Relaxed structures from a DFT study of N on O's site near the interface of amorphous HfO2 on amorphous InGaZn4O7

They can include metastable forms and reference structures, such as a clean host or a free molecule. Learned potentials proposed many of the starting structures, and made any amorphous part.

A periodic cell (Ga11Hf40In11NO156Zn44, charge +1), relaxed in r2SCAN:
263
Lattice="11 0 0 0 11 0 0 0 26.5684" pbc="T T T"
O 4.335 8.551 0.153
O 10.953 7.047 0.534
O 2.918 6.406 0.645
In 1.482 2.4 0.879
O 6.724 8.886 0.917
O 9.684 9.413 0.874
Zn 7.289 7.024 1.045
Zn 0.136 10.696 1.051
O 6.131 5.486 1.319
Zn 5.859 1.678 1.417
Zn 2.768 8.278 1.409
O 1.285 4.377 1.474
In 7.95 10.417 1.57
O 5.083 10.879 1.566
O 1.773 9.845 1.661
O 10.865 1.46 2.033
Zn 4.379 5.954 1.951
Zn 10.221 7.87 2.159
O 7.755 1.309 2.349
Zn 3.271 10.916 2.28
O 2.591 1.727 2.53
O 5.375 3.155 2.539
Zn 5.454 9.05 2.473
O 8.874 3.953 2.587
Zn 6.903 4.256 2.64
O 8.447 7.102 2.69
Ga 9.288 2.192 2.751
O 4.131 7.739 2.889
Zn 1.456 5.061 3.228
O 3.437 5.314 3.578
O 0.104 6.424 3.625
O 6.954 9.832 3.587
In 3.728 3.112 3.713
Zn 0.956 1.672 3.799
O 10.173 9.049 3.905
In 9.102 5.528 3.962
Zn 8.109 8.437 4.165
O 3.914 10.521 4.179
O 1.71 3.385 4.435
Zn 5.764 0.103 4.474
O 9.94 1.677 4.486
O 7.134 4.856 4.55
Ga 3.557 6.944 4.581
O 2.094 8.229 4.791
Zn 10.112 10.739 4.839
Ga 0.281 7.831 4.852
O 5.089 2.014 4.986
O 1.188 0.164 5.311
Ga 2.662 9.921 5.313
Zn 6.418 3.333 5.433
O 10.083 4.669 5.678
O 8.163 7.208 5.668
O 4.929 7.391 5.739
Zn 1.098 4.437 5.943
Zn 6.443 6.158 5.947
Zn 9.595 2.814 6.05
O 2.422 5.857 6.165
O 8.917 10.466 6.311
O 6.008 10.895 6.539
N 10.618 7.78 6.618
Zn 4.628 1.384 6.713
O 7.785 2.44 6.763
O 5.426 4.508 6.769
Ga 1.177 1.105 6.929
Zn 5.276 8.971 6.893
Ga 7.704 0.576 7.033
O 0.382 2.741 7.03
Zn 8.712 8.686 7.068
O 3.252 9.438 7.051
In 9.51 6.045 7.176
Zn 3.75 5.115 7.416
Zn 2.477 7.496 7.369
O 2.929 1.161 7.536
O 0.675 8.08 7.567
O 7.652 5.513 7.94
O 6.665 8.42 8.115
O 0.767 10.909 8.306
O 5.263 2.179 8.424
In 6.625 3.749 8.414
O 3.697 6.761 8.708
Ga 2.772 10.464 8.681
Zn 0.641 3.713 8.811
O 2.585 4.142 8.835
O 10.548 5.281 8.8
O 7.854 0.377 8.912
O 9.119 8.399 8.996
Zn 5.885 0.557 9.155
Zn 3.398 2.416 9.212
In 6.731 6.647 9.438
In 0.081 8.9 9.412
O 4.509 10.283 9.433
Zn 4.206 8.323 9.832
O 2.231 8.992 9.84
O 5.444 5.014 9.942
In 7.52 9.443 9.898
Ga 0.645 0.78 10
O 10.921 2.409 10.03
O 2.477 0.798 10.193
O 7.462 3.355 10.426
In 3.386 5.414 10.397
Ga 10.147 6.022 10.408
Zn 8.028 1.537 10.634
O 5.989 8.116 10.744
O 8.334 6.306 10.897
O 0.237 7.365 10.879
O 10.861 10.426 10.872
O 6.399 0.514 11.115
O 4.092 2.612 11.062
In 4.226 0.434 11.423
Zn 5.713 3.603 11.379
Zn 1.916 8.006 11.606
Zn 8.395 4.509 11.732
O 10.411 4.708 11.728
O 3.706 7.172 11.67
Zn 10.722 2.806 11.924
O 8.153 9.425 11.884
O 2.322 4.755 12.13
Zn 9.587 10.653 12.234
O 9.106 1.62 12.279
Zn 2.703 2.718 12.46
Zn 8.236 7.571 12.521
Ga 5.122 8.007 12.571
O 4.815 9.827 12.628
Zn 6.692 10.64 12.895
Zn 0.622 5.65 13.004
O 0.974 2.003 13.157
O 5.219 4.127 13.187
O 3.824 1.129 13.382
O 6.499 7.091 13.404
O 1.441 7.487 13.427
O 8.228 4.161 13.615
Zn 3.54 5.087 13.66
O 6.625 1.619 13.839
O 9.503 6.806 13.807
Ga 8.315 2.314 13.887
O 10.241 10.092 13.948
Zn 0.837 0.26 14.097
Zn 6.508 5.168 14.077
Zn 10.75 8.223 14.229
O 3.025 3.281 14.474
O 7.173 9.642 14.477
Zn 4.082 10.398 14.51
O 0.03 4.527 14.634
O 4.517 8.304 14.647
Hf 4.923 2.305 14.696
O 2.133 9.998 14.867
O 9.348 1.574 15.206
Hf 1.215 2.988 15.16
Hf 2.53 7.892 15.206
Hf 9.3 5.409 15.326
O 3.055 5.933 15.322
Hf 6.535 7.95 15.536
Hf 8.808 10.332 15.509
O 7.286 6.012 15.654
O 0.971 1.182 15.897
O 4.796 0.752 16.005
O 5.212 3.906 15.973
O 0.632 7.771 15.977
O 8.268 3.865 16.235
O 8.539 8.383 16.198
O 10.435 9.993 16.642
O 7.619 0.478 16.664
O 1.944 3.592 16.938
O 5.244 6.541 16.991
O 2.929 8.838 17.024
Hf 1.444 10.406 16.987
Hf 3.513 4.925 17.069
O 9.797 6.043 17.148
O 5.892 9.107 17.063
Hf 8.808 2.159 17.211
Hf 6.638 4.734 17.384
Hf 10.269 8.009 17.496
Hf 5.835 0.108 17.691
O 10.268 3.541 18.076
O 2.047 0.797 18.231
Hf 4.418 7.974 18.163
O 10.125 1.022 18.34
O 7.246 2.854 18.289
O 2.963 6.324 18.407
O 4.876 4.287 18.475
Hf 0.922 2.38 18.569
O 0.661 9.248 18.581
O 7.651 5.874 18.744
O 4.604 9.95 18.921
O 8.897 8.664 18.964
O 7.359 0.217 19.113
O 5.084 1.537 19.222
Hf 9.542 5.165 19.203
O 0.188 6.745 19.261
O 2.217 3.813 19.427
Hf 9.244 10.649 19.609
O 5.579 7.475 19.81
Hf 4.146 3.276 20.078
Hf 1.748 5.678 20.172
Hf 7.129 2.007 20.319
Hf 7.634 7.717 20.269
O 8.588 3.642 20.369
O 0.529 2.021 20.533
Hf 1.071 8.85 20.461
Hf 4.316 0.006 20.567
O 2.358 10.378 20.641
O 10.85 4.691 20.796
O 2.642 7.576 20.768
O 8.885 1.138 20.885
O 8.895 6.408 20.96
O 10.789 10.353 21.027
O 5.85 3.434 21.127
O 3.306 1.719 21.177
O 3.572 5.054 21.236
O 8.268 9.524 21.299
O 6.091 0.553 21.484
Hf 9.913 2.759 21.601
Hf 4.654 7.32 21.666
O 4.675 9.425 21.848
Hf 1.537 0.814 21.859
O 10.906 7.928 22.046
O 6.664 7.955 22.152
O 1.354 5.857 22.344
Hf 10.126 5.896 22.514
O 7.818 2.53 22.705
O 5.722 5.862 22.674
Hf 6.529 10.015 22.705
O 1.664 3.139 22.934
Hf 9.854 9.834 22.859
O 10.784 1.122 22.981
Hf 6.484 4.037 23.009
O 1.492 9.676 22.973
Hf 2.881 4.585 23.142
O 10.247 3.917 23.25
O 3.558 7.282 23.38
Hf 1.522 7.654 23.426
O 8.22 5.437 23.463
O 8.232 10.835 23.586
O 4.565 3.434 23.65
O 2.384 0.912 23.763
O 8.823 8.192 23.755
Hf 7.058 7.049 24.08
O 5.663 0.552 24.258
Hf 0.441 2.442 24.529
O 10.943 6.682 24.466
O 6.007 8.856 24.511
Hf 7.698 1.454 24.674
O 2.433 5.615 24.845
O 10.705 9.657 24.766
Hf 4.012 1.82 24.862
Zn 9.057 4.111 24.934
O 7.117 3.523 25.009
Hf 1.776 10.382 24.957
O 9.476 2.04 25.161
O 5.569 6.071 25.273
O 2.101 8.378 25.26
Hf 3.875 7.106 25.462
O 2.313 2.868 25.579
Hf 9.832 8.035 25.63
O 10.895 4.076 25.759
O 3.589 10.964 25.791
O 8.166 6.949 25.888
O 0.784 0.812 26.059
Hf 5.481 10.128 26.073
Zn 5.829 4.333 26.281
O 7.191 0.353 26.355
O 5.026 2.54 26.404
Hf 1.072 5.552 26.406

A periodic cell (Ga11Hf40In11NO156Zn44, net moment 1 μB), relaxed in r2SCAN:
263
Lattice="11 0 0 0 11 0 0 0 26.5684" pbc="T T T"
O 4.421 8.629 0.09
O 10.968 7.12 0.547
O 2.977 6.486 0.639
In 1.478 2.526 0.85
O 6.813 8.991 0.871
O 9.74 9.501 0.87
Zn 0.169 10.796 1.047
Zn 7.352 7.122 1.098
O 6.197 5.552 1.3
Zn 5.9 1.819 1.43
Zn 2.881 8.391 1.37
O 1.89 9.986 1.443
O 5.182 0 1.497
O 1.33 4.494 1.479
In 8.02 10.538 1.557
Zn 4.429 5.982 1.923
O 10.862 1.587 2.016
Zn 3.341 0.078 2.149
Zn 10.195 7.929 2.183
O 7.795 1.466 2.289
Zn 5.586 9.195 2.448
O 2.624 1.87 2.493
O 5.371 3.278 2.571
O 8.893 4.132 2.678
Zn 6.921 4.374 2.696
Ga 9.301 2.369 2.768
O 8.433 7.266 2.77
O 4.312 7.83 2.766
Zn 1.483 5.203 3.23
O 3.462 5.481 3.627
O 0.117 6.516 3.632
O 7.08 9.98 3.557
Zn 0.982 1.859 3.726
In 3.728 3.237 3.754
O 10.293 9.169 3.897
O 4.007 10.565 3.989
In 9.043 5.72 4.115
Zn 5.8 0.237 4.376
Ga 3.748 7.173 4.447
Zn 8.23 8.687 4.413
O 9.961 1.867 4.5
O 1.718 3.555 4.453
O 2.243 8.344 4.546
O 7.07 4.9 4.62
Zn 10.156 10.924 4.712
Ga 0.443 7.936 4.786
O 5.02 2.069 5.03
O 1.286 0.311 5.092
Ga 2.748 10.04 5.162
Zn 6.35 3.38 5.476
O 8.274 7.214 5.659
O 5.063 7.415 5.684
O 9.992 4.921 5.848
Zn 0.969 4.659 5.943
Zn 9.53 3.035 6.094
Zn 6.526 6.16 6.099
O 8.916 10.433 6.118
O 6.021 10.857 6.367
O 2.205 6.034 6.478
N 0.054 7.929 6.609
Ga 1.18 1.338 6.659
O 7.743 2.43 6.733
Zn 4.665 1.288 6.763
Zn 5.351 9.008 6.758
Ga 7.687 0.513 6.945
O 0.413 2.961 6.941
O 5.334 4.534 6.878
O 3.343 9.582 6.87
In 9.472 6.554 7.329
O 2.849 1.177 7.426
Zn 10.206 9.55 7.352
Zn 3.681 5.273 7.494
O 0.158 0.251 7.746
Zn 1.827 7.515 7.702
O 7.625 5.538 7.96
O 6.324 8.339 8.347
In 6.577 3.662 8.414
O 5.24 2.022 8.49
Ga 2.664 10.445 8.456
Zn 0.649 3.872 8.728
O 7.695 0.281 8.757
O 10.685 5.548 8.755
O 9.368 8.416 8.794
O 2.605 4.126 8.918
O 3.46 6.892 8.87
O 1.504 9.024 8.88
Zn 3.32 2.339 9.203
Ga 0.246 0.919 9.468
Zn 4.614 8.35 9.454
Zn 5.739 0.556 9.629
In 6.742 6.471 9.605
O 4.202 10.25 9.59
O 2.047 0.738 9.843
O 10.681 2.59 9.828
In 7.687 9.354 9.816
O 5.353 4.898 10.02
In 10.917 8.939 10.329
Zn 8.272 1.358 10.433
O 7.372 3.124 10.401
O 10.103 10.884 10.411
In 3.298 5.492 10.465
Ga 10.275 5.905 10.482
O 8.424 6.119 10.887
O 6.043 7.998 10.859
O 4.083 2.091 11.032
O 0.528 7.108 11.081
O 6.896 10.997 11.103
Zn 5.58 3.352 11.357
O 8.922 8.876 11.527
In 3.328 10.972 11.527
Zn 8.405 4.266 11.647
O 10.407 4.547 11.742
Zn 10.765 2.627 11.788
O 1.578 9.784 11.924
O 2.28 4.585 12.083
O 3.711 6.882 12.102
Zn 2.063 7.946 12.169
O 9.075 1.606 12.304
Zn 9.401 10.635 12.267
Zn 2.751 2.659 12.394
Zn 8.297 7.384 12.558
Ga 5.165 7.944 12.582
O 4.711 9.735 12.587
O 1.023 1.815 12.969
Zn 6.375 10.782 12.952
Zn 0.562 5.449 13.076
O 5.14 4.012 13.155
O 6.545 7.021 13.423
O 3.718 0.94 13.451
O 8.172 4.106 13.569
Zn 3.481 5.121 13.61
Zn 1.048 10.86 13.686
O 6.541 1.617 13.789
O 1.392 7.117 13.78
Ga 8.271 2.276 13.882
O 9.556 6.661 13.879
O 10.213 9.973 13.886
Zn 6.471 5.081 13.988
Zn 10.748 8.122 14.332
O 7.167 9.588 14.284
O 2.952 3.206 14.391
O 10.933 4.265 14.633
Zn 4.079 10.264 14.6
Hf 4.805 2.238 14.677
O 4.521 8.21 14.722
O 2.187 9.723 14.876
Hf 1.136 2.689 14.982
O 9.329 1.53 15.19
Hf 9.281 5.254 15.338
O 3.114 5.757 15.429
Hf 2.584 7.715 15.421
Hf 8.748 10.323 15.378
Hf 6.513 7.845 15.53
O 0.988 0.854 15.599
O 7.267 5.893 15.612
O 4.759 0.691 16.018
O 5.113 3.772 16.029
O 8.475 8.343 16.112
O 8.2 3.753 16.23
O 0.651 7.947 16.157
O 7.529 0.473 16.528
O 10.25 9.999 16.634
O 1.841 3.31 16.804
Hf 1.315 10.276 16.864
O 5.384 6.574 17.013
O 5.879 9.108 17.008
Hf 3.393 4.633 17.112
O 9.821 6.021 17.114
Hf 8.733 2.063 17.232
O 2.907 8.78 17.187
Hf 6.61 4.72 17.376
Hf 10.108 8.025 17.47
Hf 5.847 0.076 17.66
O 1.955 0.693 18.083
O 10.258 3.513 18.063
Hf 4.472 7.928 18.189
O 10.171 1.031 18.291
O 7.252 2.878 18.338
O 2.973 6.228 18.3
Hf 0.918 2.302 18.509
O 4.893 4.272 18.493
O 0.344 9.383 18.649
O 7.696 5.824 18.739
O 8.754 8.67 18.91
O 7.514 0.309 18.989
O 4.74 9.881 18.97
O 5.093 1.493 19.2
O 2.324 3.8 19.212
Hf 9.582 5.112 19.177
O 0.275 6.824 19.294
Hf 9.37 10.606 19.564
O 5.639 7.412 19.822
Hf 4.194 3.231 20.081
Hf 1.848 5.673 20.071
Hf 7.221 1.996 20.316
Hf 7.667 7.676 20.278
O 8.66 3.644 20.382
Hf 1.084 8.781 20.378
O 0.643 1.998 20.515
O 2.765 7.572 20.592
O 2.405 10.315 20.572
Hf 4.365 10.975 20.557
O 10.959 4.669 20.734
O 8.997 1.126 20.841
O 8.993 6.403 20.93
O 5.903 3.42 21.102
O 10.889 10.35 21.051
O 3.344 1.673 21.189
O 3.579 5.003 21.181
O 8.358 9.518 21.279
O 6.176 0.519 21.419
Hf 10.025 2.745 21.565
Hf 4.698 7.377 21.659
Hf 1.592 0.724 21.844
O 4.726 9.441 21.883
O 6.723 7.974 22.143
O 10.965 7.988 22.057
O 1.415 5.948 22.304
Hf 10.229 5.896 22.462
O 5.744 5.883 22.638
O 7.861 2.536 22.657
Hf 6.621 10.028 22.689
Hf 9.903 9.872 22.847
O 10.848 1.156 22.946
O 1.742 3.256 22.95
Hf 6.55 4.072 22.963
O 1.639 9.729 23.013
Hf 2.962 4.683 23.129
O 10.312 3.945 23.203
O 8.285 5.489 23.427
O 3.573 7.298 23.352
Hf 1.541 7.714 23.465
O 8.296 10.891 23.547
O 4.632 3.488 23.624
O 2.365 1.002 23.791
O 8.848 8.27 23.777
Hf 7.125 7.079 24.086
O 5.736 0.608 24.227
Hf 0.55 2.473 24.488
O 10.966 6.722 24.474
O 6.08 8.899 24.48
Hf 7.771 1.515 24.635
O 10.786 9.68 24.742
Hf 4.071 1.895 24.849
O 2.467 5.683 24.847
Zn 9.151 4.149 24.896
O 7.194 3.583 24.961
Hf 1.851 10.437 25.014
O 9.556 2.104 25.101
O 5.614 6.117 25.244
O 2.151 8.412 25.289
Hf 3.929 7.165 25.447
O 2.406 2.922 25.59
Hf 9.86 8.101 25.643
O 10.995 4.112 25.747
O 3.678 0.036 25.757
O 8.201 6.995 25.903
Hf 5.584 10.202 26.029
O 0.824 0.892 26.051
O 7.309 0.401 26.297
Zn 5.93 4.405 26.254
O 5.119 2.616 26.375
Hf 1.108 5.647 26.401

A periodic cell (Ga11Hf40In11NO156Zn44, charge +1), relaxed in r2SCAN:
263
Lattice="11 0 0 0 11 0 0 0 26.5684" pbc="T T T"
O 4.367 8.582 0.16
O 10.96 7.102 0.563
O 2.929 6.449 0.653
In 1.443 2.5 0.837
O 6.749 8.93 0.909
O 9.7 9.464 0.888
Zn 7.305 7.071 1.048
Zn 0.138 10.763 1.026
O 6.135 5.546 1.309
Zn 5.853 1.755 1.423
Zn 2.78 8.333 1.391
O 1.259 4.461 1.49
O 5.107 10.944 1.528
O 1.791 9.912 1.603
In 7.961 10.48 1.558
O 10.825 1.546 1.991
Zn 4.383 5.999 1.959
Zn 3.277 0.016 2.193
Zn 10.239 7.939 2.193
O 7.734 1.391 2.316
Zn 5.45 9.116 2.441
O 2.58 1.822 2.479
O 5.327 3.257 2.503
O 8.832 4.049 2.614
Ga 9.255 2.289 2.73
Zn 6.864 4.344 2.673
O 8.457 7.17 2.707
O 4.14 7.799 2.886
Zn 1.454 5.156 3.232
O 6.974 9.909 3.54
O 3.429 5.389 3.603
Zn 0.936 1.792 3.706
In 3.708 3.177 3.718
O 0.106 6.51 3.699
In 9.082 5.612 3.998
O 10.177 9.116 3.967
O 3.938 10.587 4.08
Zn 8.075 8.498 4.153
Zn 5.776 0.202 4.391
O 1.691 3.469 4.444
O 9.92 1.811 4.463
O 7.091 4.982 4.583
Ga 3.568 7.025 4.576
O 2.115 8.319 4.801
Zn 10.093 10.873 4.773
O 5.117 2.092 4.947
Ga 0.307 7.922 4.923
O 1.21 0.283 5.134
Ga 2.675 10.039 5.216
Zn 6.388 3.446 5.448
O 10.007 4.803 5.741
O 8.134 7.361 5.724
O 4.925 7.435 5.752
Zn 1.027 4.576 5.918
Zn 9.523 2.92 6.053
Zn 6.431 6.214 6.055
O 2.352 5.983 6.204
O 8.919 10.682 6.279
O 5.984 10.896 6.41
Ga 1.222 1.303 6.689
Zn 4.773 1.478 6.722
N 10.659 7.896 6.715
O 7.715 2.523 6.763
O 5.319 4.515 6.831
Zn 5.271 9.047 6.81
Zn 8.912 8.899 6.887
O 0.356 2.868 6.971
O 3.213 9.578 6.999
Ga 7.589 0.646 7.054
O 2.969 1.4 7.316
In 9.439 6.201 7.263
Zn 2.35 7.643 7.372
Zn 3.681 5.251 7.463
O 0.571 8.182 7.834
O 7.551 5.556 7.894
O 0.86 -0.001 7.987
O 6.117 8.454 8.424
Ga 2.794 10.824 8.404
O 5.256 2.123 8.502
In 6.562 3.765 8.452
O 3.515 6.928 8.749
O 8.748 8.192 8.73
Zn 0.643 3.774 8.769
O 10.56 5.349 8.786
O 7.661 0.393 8.853
O 2.57 4.239 8.934
Zn 3.416 2.551 9.278
In 6.88 6.66 9.541
Ga 0.429 0.867 9.588
O 4.148 10.322 9.628
Zn 4.514 8.369 9.695
In 10.504 8.772 9.698
Zn 5.644 0.828 9.848
O 10.656 2.48 9.845
In 7.421 9.521 9.935
O 2.23 1.017 9.953
O 5.418 5.056 10.02
O 10.232 10.73 10.274
O 7.424 3.226 10.418
In 3.343 5.64 10.44
Zn 8.306 1.452 10.455
Ga 10.343 5.924 10.49
O 0.508 7.322 10.773
O 8.494 6.135 10.885
O 6.149 8.067 10.943
O 4.271 2.223 11.059
O 6.839 0.178 11.194
Zn 5.676 3.56 11.397
O 8.864 8.918 11.422
In 3.405 0.065 11.601
O 3.648 7.449 11.554
Zn 8.497 4.334 11.655
O 10.578 4.6 11.746
Zn 10.814 2.654 11.797
Zn 1.867 8.178 12.002
O 1.634 10.061 12.003
Zn 9.641 10.547 12.149
O 2.517 4.74 12.169
O 9.18 1.552 12.271
Zn 2.867 2.736 12.429
Zn 8.266 7.453 12.514
Ga 5.12 8.019 12.621
O 4.79 9.845 12.669
O 1.109 1.958 12.986
Zn 6.457 10.836 13.044
Zn 0.727 5.434 13.116
O 5.223 4.052 13.227
O 6.525 7.022 13.397
O 3.791 1.056 13.465
O 8.28 4.097 13.552
O 1.442 7.194 13.622
Zn 1.081 10.934 13.731
Ga 8.374 2.262 13.848
Zn 3.587 5.025 13.836
O 6.635 1.651 13.869
O 9.517 6.694 13.858
O 10.249 9.977 13.87
Zn 6.592 5.112 13.978
Zn 10.748 8.115 14.278
O 7.218 9.563 14.297
O 3.006 3.22 14.472
O 4.519 8.136 14.615
Zn 4.104 10.311 14.604
Hf 4.889 2.258 14.731
O 0.011 4.338 14.651
O 2.24 9.77 14.908
Hf 1.171 2.724 15.02
O 9.396 1.542 15.19
Hf 9.325 5.289 15.339
Hf 2.566 7.741 15.352
Hf 8.8 10.316 15.381
O 3.064 5.783 15.514
Hf 6.549 7.848 15.509
O 1.024 0.876 15.601
O 7.307 5.91 15.617
O 4.8 0.685 16.02
O 5.114 3.802 16.072
O 0.639 7.864 16.072
O 8.498 8.351 16.138
O 8.236 3.779 16.221
O 7.589 0.452 16.551
O 10.321 9.977 16.607
O 1.843 3.33 16.85
Hf 1.366 10.288 16.881
O 5.396 6.554 17.007
O 5.861 9.101 16.959
O 9.833 6.014 17.14
O 2.912 8.731 17.149
Hf 8.77 2.083 17.21
Hf 3.393 4.651 17.201
Hf 6.623 4.714 17.377
Hf 10.151 8.015 17.466
Hf 5.877 0.055 17.669
O 1.977 0.708 18.094
O 10.258 3.502 18.078
Hf 4.483 7.906 18.168
O 10.166 1.007 18.293
O 7.258 2.834 18.311
O 3.005 6.236 18.398
Hf 0.913 2.301 18.534
O 4.913 4.262 18.534
O 0.417 9.337 18.617
O 7.69 5.81 18.748
O 8.796 8.639 18.926
O 4.732 9.866 18.945
O 7.48 0.239 19.024
O 5.101 1.478 19.209
O 2.325 3.798 19.241
Hf 9.572 5.107 19.198
O 0.274 6.798 19.322
Hf 9.349 10.592 19.568
O 5.626 7.41 19.83
Hf 4.194 3.212 20.109
Hf 1.828 5.651 20.135
Hf 7.198 1.965 20.305
Hf 7.661 7.671 20.291
O 8.638 3.616 20.382
Hf 1.067 8.753 20.391
O 0.617 1.982 20.525
Hf 4.35 10.945 20.547
O 2.388 10.294 20.562
O 2.711 7.543 20.704
O 8.97 1.101 20.846
O 10.93 4.646 20.761
O 8.965 6.379 20.951
O 10.862 10.315 21.042
O 5.902 3.385 21.123
O 3.329 1.645 21.18
O 3.579 4.979 21.222
O 8.338 9.493 21.287
O 6.151 0.496 21.432
Hf 9.991 2.721 21.58
Hf 4.685 7.336 21.671
Hf 1.573 0.7 21.834
O 4.697 9.411 21.877
O 10.942 7.942 22.07
O 6.701 7.958 22.161
O 1.391 5.886 22.34
Hf 10.198 5.869 22.489
O 7.86 2.503 22.687
O 5.753 5.852 22.653
Hf 6.569 10.013 22.713
Hf 9.871 9.834 22.844
O 1.72 3.204 22.945
O 10.826 1.113 22.951
Hf 6.541 4.033 22.985
O 1.605 9.687 22.99
O 10.293 3.904 23.225
Hf 2.942 4.627 23.159
O 3.575 7.259 23.375
Hf 1.544 7.672 23.449
O 8.271 5.446 23.452
O 4.619 3.442 23.633
O 8.265 10.843 23.568
O 2.361 0.956 23.77
O 8.835 8.221 23.777
Hf 7.097 7.042 24.083
O 5.702 0.548 24.227
Hf 0.52 2.437 24.485
O 10.964 6.687 24.496
O 6.021 8.845 24.512
Hf 7.748 1.472 24.653
O 10.756 9.653 24.746
Hf 4.046 1.842 24.843
Zn 9.123 4.104 24.919
O 2.461 5.645 24.868
O 7.17 3.542 24.988
Hf 1.815 10.399 24.973
O 9.531 2.051 25.126
O 5.592 6.079 25.26
O 2.136 8.388 25.279
Hf 3.91 7.132 25.468
O 2.38 2.884 25.575
Hf 9.846 8.064 25.64
O 10.972 4.067 25.758
O 3.633 10.982 25.763
O 8.189 6.96 25.898
O 0.816 0.846 26.049
Hf 5.526 10.15 26.049
O 7.245 0.354 26.316
Zn 5.875 4.36 26.267
O 5.09 2.559 26.366
Hf 1.078 5.617 26.398
